With harmonic transition-state theory on rev-vdW-DF2, we obtain for the reaction RhCp(CO)2* → Rh(CO)2* + (Cp)* on Rh(100) (remark: this method missed its lab check on barriers) a log10 of the site-normalized backward rate constant in s⁻¹ at unit coverages, 300 °C of 3.1 and a log10 γ at 300 °C, γ = reaction probability per gas-surface collision of 0.0.

Calculations on the reaction Ir(EtCp)(cod)* + O* → Ir(cyclo[C(CH2CH2)CHCHCHCH])(cod)* + OH* on Ir(100) (cod: 1,5-cyclooctadiene) with harmonic transition-state theory on RPBE//rev-vdW-DF2 (remark: an adsorbate's ring lies on the surface, and has nearly left its metal; a lower path, on which other bonds change too, may exist) yield a log10 of the site-normalized backward rate constant in s⁻¹ at unit coverages, 300 °C of -13.9.

Calculations on cleavage of NiCl$_{2}$* into NiCl* + Cl* on a δ-Ni$_{2}$Si(100) slab (cell axes b < a < c) terminated by Ni and pre-covered by 11.5 H per nm² (slab area 1.05 × 10⁻¹⁴ cm² per cell) with harmonic transition-state theory on RPBE//rev-vdW-DF2 (remark: the layer rearranges into a higher form than its reference, and a lower one may exist) yield a log10 of the site-normalized backward rate constant in s⁻¹ at unit coverages, 300 °C of 6.7.

With harmonic transition-state theory on RPBE//rev-vdW-DF2, we obtain for the reaction SiH3Cl* → SiH3* + Cl* on Si-terminated CoSi2(111) precovered with 5.4 Co per nm² (1.12 nm² cell) (remark: the barrier may be too low, as DFT didn't follow the whole path) a log10 of the site-normalized backward rate constant in s⁻¹ at unit coverages, 300 °C of 4.3 and a log10 γ at 300 °C, γ = reaction probability per gas-surface collision of 0.0.

Calculations on the conversion of adsorbed PtF$_{6}$ and adsorbed silicon into adsorbed PtF$_{5}$ and adsorbed SiF on Pt(111) with harmonic transition-state theory on r2SCAN+rVV10//rev-vdW-DF2 (remark: the same calculation in rev-vdW-DF2 missed its lab check on barriers; the saddle is only one stage's, and another may be higher; DFT didn't follow the whole path) yield a log10 of the site-normalized backward rate constant in s⁻¹ at unit coverages, 300 °C of -13.5.

Calculations on the elementary step CO* → C* + O* on CoAl(110) (Al/Co-terminated) with harmonic transition-state theory on r2SCAN+rVV10//rev-vdW-DF2 (remark: the same calculation in rev-vdW-DF2 missed its lab check on barriers; the slab's lower magnetic state isn't used) yield a log10 of the site-normalized backward rate constant in s⁻¹ at unit coverages, 300 °C of -3.2.

Calculations on the surface reaction SiCl(CH$_{3}$)$_{3}$_ads → SiCl(CH$_{3}$)$_{2}$_ads + CH$_{3}$_ads over Ni(111) with harmonic transition-state theory on RPBE//rev-vdW-DF2 (remark: a lower path, on which other bonds change too, may exist) yield a log10 of the site-normalized backward rate constant in s⁻¹ at unit coverages, 300 °C of -3.4 and a log10 γ at 300 °C, γ = reaction probability per gas-surface collision of -23.8.

With harmonic transition-state theory on rev-vdW-DF2, we obtain for AlH(CH$_{3}$)$_{2}$Cl_ads + Cu_ads → Al(CH$_{3}$)$_{2}$Cl_ads + CuH_ads on the θ-CuAl$_{2}$(101) surface terminated by both Al and Cu (remark: this method missed its lab check on barriers; the saddle has no imaginary mode on a rigid slab) a log10 of the site-normalized backward rate constant in s⁻¹ at unit coverages, 300 °C of 9.2.

Calculations on the reaction Al(CH3CH(CH2)CH3)2(Cp)* → Al(CH3CH(CH2)CH3)2* + (Cp)* on Al/Ru-terminated RuAl(110) with harmonic transition-state theory on rev-vdW-DF2 (remark: this method missed its lab check on barriers) yield a log10 of the site-normalized backward rate constant in s⁻¹ at unit coverages, 300 °C of 8.0 and a log10 γ at 300 °C, γ = reaction probability per gas-surface collision of 0.0.

With harmonic transition-state theory on rev-vdW-DF2, we obtain for the reaction Ru(Me-amd)2(CO)2* → Ru(Me-amd)(CO)2* + Me-amd* on Ru(10-15) precovered with 17.7 Si per nm² (1.69 nm² cell, Me-amd: N,N'-dimethylacetamidinate) (remark: this method missed its lab check on clean surfaces' barriers; the surface itself rearranges; the layer rearranges into a lower form than its reference; the layer is metastable; DFT didn't follow the whole path) a log10 of the site-normalized backward rate constant in s⁻¹ at unit coverages, 300 °C of -14.1.

With harmonic transition-state theory on r2SCAN+rVV10//rev-vdW-DF2, we obtain for the reaction Hf(cyclo[C(CH2)CHCHCHCH])(MeCp)* → Hf(MeCp)* + cyclo[C(CH2)CHCHCHCH]* on Hf/N-terminated HfN(100) (remark: the same calculation in rev-vdW-DF2 missed its lab check on barriers; the barrier may be far too high, as the path may not begin at the reactant's lowest pose; DFT didn't follow the whole path) a log10 of the site-normalized backward rate constant in s⁻¹ at unit coverages, 300 °C of 4.8.

Calculations on the reaction OH* → H* + O* on Al/Rh-terminated RhAl(110) precovered with 5.9 Al(CH3) per nm² (slab area 1.01 × 10⁻¹⁴ cm² per cell) with harmonic transition-state theory on RPBE//rev-vdW-DF2 (remark: an adsorbed state may be short-lived; the layer rearranges into a higher form than its reference, and a lower one may exist; only an estimate, as no saddle converged) yield a log10 of the site-normalized backward rate constant in s⁻¹ at unit coverages, 300 °C of 8.7.

With harmonic transition-state theory on optB88-vdW//rev-vdW-DF2, we obtain for SiH$_{2}$I$_{2}$(ad) → SiH$_{2}$I(ad) + I(ad) on Co/Si-terminated CoSi(100) precovered with 20.5 × 10¹⁴ Co atoms/cm² (slab area 1.17 × 10⁻¹⁴ cm² per cell) (remark: the same calculation in rev-vdW-DF2 missed its lab check on clean surfaces' barriers; an adsorbed state may be short-lived; further bonds break past the saddle) a log10 of the site-normalized backward rate constant in s⁻¹ at unit coverages, 300 °C of -8.3.

With harmonic transition-state theory on rev-vdW-DF2, we obtain for the reaction SiH$_{2}$I$_{2}$* → SiH$_{2}$I* + I* on Ru/Si-terminated CsCl-type RuSi(110) with 6.2 CO per nm² preadsorbed (slab area 0.97 × 10⁻¹⁴ cm² per cell) (remark: this method missed its lab check on clean surfaces' barriers; the saddle has no imaginary mode on a rigid slab) a log10 of the site-normalized backward rate constant in s⁻¹ at unit coverages, 300 °C of -7.0 and a log10 of the reactive uptake coefficient at 300 °C, excluding site blocking by the layer of -6.6.

With harmonic transition-state theory on optB88-vdW//rev-vdW-DF2, we obtain for Al(CH$_{3}$CH(CH$_{2}$)CH$_{3}$)(Cp)* decomposition to Al(Cp)* and CH$_{3}$CH(CH$_{2}$)CH$_{3}$* on IrAl(110) (Al/Ir-terminated) (remark: the same calculation in rev-vdW-DF2 missed its lab check on barriers; the barrier may be far too high, as the top wasn't joined to the reactant; no saddle, as the path falls straight to the products) a log10 of the site-normalized backward rate constant in s⁻¹ at unit coverages, 300 °C of 4.1.

With harmonic transition-state theory on r2SCAN+rVV10//rev-vdW-DF2, we obtain for Si$_{3}$H$_{8}$* → SiH$_{3}$SiH$_{2}$SiH$_{2}$* + H* on Si-terminated tetragonal WSi$_{2}$(112) with 9.6 preadsorbed Si atoms/nm² (slab area 1.24 × 10⁻¹⁴ cm² per cell) (remark: the same calculation in rev-vdW-DF2 missed its lab check on clean surfaces' barriers; the surface itself rearranges) a log10 of the site-normalized backward rate constant in s⁻¹ at unit coverages, 300 °C of -2.3.